First-principles data

amorphous HfO2 with 6.7 OH per 100 Å² of surface, reaction O-H* + HfCp2Me2 → O-Hf(C5H5)Me2* + CpH (HfCp2Me2 = bis(cyclopentadienyl)dimethylhafnium) at a full inhibitor layer of (dimethylamino)trimethylsilane (bound by SiMe3(NMe2) + H* → SiC3H9* + C2H7N; 2.5 per nm²), 1.19 nm² periodic slab, gas held at 10 Pa
functional: transition-state theory on optB88-vdW//r2SCAN+rVV10
remark: not checked against measurements; from a constrained structure, not a true saddle; one patch of a glass that a learned potential made; with estimated vibrations
common logarithm of the forward reaction rate coefficient (per second, from the adsorbed state) at 250 °C: -10.1

amorphous Si3N4 film surface with NH2 and NH site densities of 4.3 and 4.3 nm⁻², respectively, reaction RuO4 → RuO4* (in which the surface's Si-N bond parts) at a full inhibitor layer of acetylacetone (enol) (bound by Hacac + NH2* → C5H7O2* + NH3; 3.4 per nm²), 1.16 nm² periodic slab, gas held at 10 Pa
functional: transition-state theory on HSE06-D3(BJ)//r2SCAN+rVV10
remark: not checked against measurements; from a constrained structure, not a true saddle; its edge-sharing tetrahedra may be unusually reactive; one patch of a glass that a learned potential made; the slab has a lower form; with estimated vibrations
common logarithm of the forward reaction rate coefficient (per second, from the adsorbed state) at 250 °C: -11.0

bare Ru(0001), reaction [C5H5N]* + Ru(PhEt)(Et-chd) → [C5H5N]Ru(PhEt)* + Et-chd (Ru(PhEt)(Et-chd) = (1-ethyl-1,4-cyclohexadiene)(ethylbenzene)ruthenium) at a full inhibitor layer of pyridine (bound by pyridine → pyridine*; 2.5 per nm²), less one molecule per cell,, 1.57 nm² cell, gas at 10 Pa
functional: transition-state theory on rev-vdW-DF2//r2SCAN+rVV10
remark: not checked against measurements; from a constrained structure, not a true saddle; its electronic state is in doubt; with estimated vibrations
common logarithm of the forward reaction rate coefficient (per second, from the adsorbed state) at 250 °C: -8.6

amorphous SiO2 with 4.1 OH per 100 Å² of surface, reaction O-H* + Ru(dmbd)(CO)3 → O-Ru(CO)3(dmbd·H)* (Ru(dmbd)(CO)3 = tricarbonyl(2,3-dimethylbutadiene)ruthenium) at a full inhibitor layer of butylphosphonic acid (bound by BuPO3H2 + OH* → PC4H10O3* + H2O; 3.4 per nm²), less one molecule per cell,, 1.45 nm² periodic slab, gas held at 10 Pa
functional: transition-state theory on rev-vdW-DF2//r2SCAN+rVV10
remark: not checked against measurements; an unconfirmed saddle; one patch of a glass that a learned potential made; the slab has a lower form; with estimated vibrations
common logarithm of the forward reaction rate coefficient (per second, from the adsorbed state) at 250 °C: -4.9

amorphous Al2O3 with 7.2 OH per 100 Å² of surface, reaction O-H* + MoCl5 → O-MoCl4* + HCl at a full inhibitor layer of butylphosphonic acid (bound by BuPO3H2 + OH* → PC4H10O3* + H2O; 5.4 per nm²), 1.11 nm² periodic slab, gas held at 10 Pa
functional: transition-state theory on HSE06-D3(BJ)//r2SCAN+rVV10
remark: not checked against measurements; from a constrained structure, not a true saddle; one patch of a glass that a learned potential made; the reference layer relaxed to a lower form; the slab has a lower form; with estimated vibrations
common logarithm of the forward reaction rate coefficient (per second, from the adsorbed state) at 400 °C: -61.1

clean (110) surface of molybdenum, reaction Ru(EtCp)2 → C14H17Ru* + H* (by C-H scission; Ru(EtCp)2 = bis(ethylcyclopentadienyl)ruthenium) at a full inhibitor layer of butylphosphonic acid (bound by BuPO3H2 → PC4H10O3* + ½ H2; 5.9 per nm²), 1.54 nm² periodic slab, gas held at 10 Pa
functional: transition-state theory on optB88-vdW//r2SCAN+rVV10
remark: not checked against measurements; a surface atom is drawn up, over an unknown barrier; an inhibitor lifts off the surface, over an unknown barrier; from a constrained structure, not a true saddle; includes a rearrangement of the surface; its electronic state is in doubt; the inhibitors move aside, over an unknown barrier; with estimated vibrations
common logarithm of the forward reaction rate coefficient (per second, from the adsorbed state) at 250 °C: -71.5

clean (110) surface of tungsten, reaction Ru(EtCp)(dmpd) → C14H19Ru* + H* (by C-H scission; Ru(EtCp)(dmpd) = (2,4-dimethylpentadienyl)(ethylcyclopentadienyl)ruthenium), 1.13 nm² periodic slab, gas held at 10 Pa
functional: transition-state theory on rev-vdW-DF2//r2SCAN+rVV10
remark: this method missed its lab check on sticking probabilities; crowded by its periodic images; from a constrained structure, not a true saddle; the adsorbed molecule has a nearly broken bond; with estimated vibrations
common logarithm of the forward reaction rate coefficient (per second, from the adsorbed state) at 250 °C: -5.4

amorphous TiO2 with 4.1 OH per 100 Å² of surface, reaction O-[C6H11]* + HfCl4 → O-HfCl3* + [C6H11]Cl at a full inhibitor layer of 3-hexyne (bound by hexyne + H* → C6H11*; 2.7 per nm²), less one molecule per cell,, 1.46 nm² periodic slab, gas held at 10 Pa
functional: transition-state theory on rev-vdW-DF2//r2SCAN+rVV10
remark: not checked against measurements; from a constrained structure, not a true saddle; one patch of a glass that a learned potential made; with estimated vibrations
common logarithm of the forward reaction rate coefficient (per second, from the adsorbed state) at 250 °C: -7.3